oxygen on a monolayer of Pt on Ir(111), after 1000 L of O2 at 450 K
functional: PET-MAD (a learned potential)
differential E_ads(O) at final coverage: -1.02 eV
mean ΔE_ads per adsorbed O atom: -1.41 eV

O* on Ru_ML/Pt(111) after O2 exposure (300 L, T = 600 K)
functional: r2SCAN (VASP)
differential E_ads(O) at final coverage: -2.17 eV
mean ΔE_ads per adsorbed O atom: -2.73 eV

O* on Rh_ML/Pt(111) after O2 exposure (300 L, T = 600 K)
functional: BEEF-vdW (VASP, hop ceiling: 10)
differential E_ads(O) at final coverage: -1.19 eV
mean ΔE_ads per adsorbed O atom: -1.82 eV

O/Zr(0001) (100 L O2 at 250 K)
functional: the mean of r2SCAN and BEEF-vdW
remark: a bulk oxide is more stable
differential E_ads(O) at final coverage: -4.82 eV
mean ΔE_ads per adsorbed O atom: -5.61 eV